Calculated properties

Formula & Case & Theory & Remark & Change in transition-state energy from the clean surface, with both energies relative to the gas [eV] \\
\hline
reaction (CH₃)₂NNH₂* → N(CH₃)₂* + NH₂* on Ru(0001) precovered with 0.6 cymene per nm² & 1.59 nm² cell, cymene: p-cymene & rev-vdW-DF2 & this method missed its lab check on clean surfaces' barriers; the clean surface's cell may differ in width & 0.28 \\